DFT results

- sinoite (disilicon dinitride oxide), substitutional manganese on the silicon site (MnSi), charge +1, spin 1, about C1 symmetry, nucleus: Mn with 1 O at 1.68 Å and 3 N at 1.75 to 1.76 Å, part of the defect and with the most spin: r2SCAN on HSE06 geometries (remark: transition-metal guests' couplings missed their lab check; the orbital term is left out, and may be large) A<sub>iso</sub>(⁵⁵Mn) -71.2 MHz, uniaxial hyperfine parameter b of manganese-55 (defined by A∥ = a + 2b) -25.7 MHz